According to r²SCAN+rVV10, the reaction O-H* + V(NEtMe)4 → O-V(NEtMe)3* + HNEtMe (first ligand exchange) on α-cristobalite SiO2(101) with 4.9 single Si-OH groups per nm² (in-plane supercell area 1.63 nm²) (remark: this method missed its lab check on barriers; a barrierless path may exist; a higher saddle may lie on the way; other bonds change too; the saddle covers only a later part of the step; the saddle covers only part of the step) has a reverse reaction barrier relative to the adsorbed product state of 0.79 eV.
At the rev-vdW-DF2//r²SCAN+rVV10 level, the reaction C2H2(g) → C2H2* (addition to dangling bonds; one C atom bonds to each site) at two neighbouring rebonded atoms at a step's foot (bare Si and bare Si) on clean Si(001)-(2×1) with rebonded SB steps (in-plane supercell area 4.73 nm²) (remark: r2SCAN+rVV10 missed its lab check on barriers; a barrierless path may exist; a higher saddle may lie on the way; a lower path may exist; a structure isn't fully relaxed; its electronic state is in doubt; the saddle may be that of another motion; the steps were kept buckled, though a level form with spins is lower in some methods) shows a reverse activation barrier Ea(rev) of 2.27 eV.